{"compound": "diffusion of Ti along the Cu(111)–TaN(0001) coincidence boundary, with N-terminated WC-type TaN", "system": "surface cell ratio 4:3, misorientation 30°, ε1 = -0.6% and ε2 = -0.6% in TaN", "method": "r2SCAN", "remark": "this method missed its lab check; an idealized interface; may depend on the cell's width", "E_segr vs the solute in its ground-state site in bulk Cu (<0 = bound) [eV]": -3.12}
{"compound": "diffusion of H within the plane of the Σ3 (112)/[1-10] symmetric tilt GB of FCC Cu", "method": "PBEsol", "remark": "the same calculation in r2SCAN missed its lab check", "E_segr vs the solute in its ground-state site in bulk Cu (<0 = bound) [eV]": -0.07}
{"compound": "interphase-boundary diffusion of Mn along the coincidence-matched Cu(111)/Ti(0001) interface", "system": "coincidence lattice with 4:3 surface cells, θ = 30°, ε(Ti) = -0.6%, -0.6%", "method": "RPBE", "remark": "the same calculation in r2SCAN missed its lab check; an idealized interface", "E_segr vs the solute in its ground-state site in bulk Cu (<0 = bound) [eV]": -0.06}